DFT results

rev-vdW-DF2 run on Nb_Al in NiAl(110) (Al/Ni-terminated, site depth 4.2 Å) finished: height h of Nb above the top atoms of the bare surface = -4.11 Å, Nb displacement from the ideal lattice site = 0.06 Å, r(Nb–nearest Ni) = 2.51 Å, r(Nb–nearest Al) = 2.90 Å, atoms-in-molecules (AIM) charge of niobium = 0.96 e, largest atomic displacement in the host lattice = 0.09 Å